Computed values

DFT-PBEsol predicts that the band of the wag of CH2 bonded to C and Si (mixed with the rock of CH3 bonded to C; one mode per cell) at the reacting site after the step O-H* + Si(nPr)(OMe)3 → O-Si(nPr)(OMe)2* + MeOH on (101) surface of α-cristobalite SiO₂ with 4.9 Q³ silanols/nm² (simulation cell of 1.6 nm²) (remark: not checked against measurements; the product may have lower forms; rough, from few k-points) has an infrared intensity (per cell, summed over both in-plane directions) of 29 km/mol.
DFT-PBEsol gives the band of the N-C stretch of CH3 bonded to N (the 3rd highest in wavenumber of 3 such; 2 modes per cell) at the reacting site after the step N-H* + Hf(NEtMe)4 → N-Hf(NEtMe)3* + HNEtMe on β-Si3N4(0001) with 6.0 NH2 and 6.0 NH per nm² (1.5 nm² cell) (remark: not checked against measurements; the product may have lower forms) an infrared intensity (per cell, field normal to the surface) of 6.2 km/mol.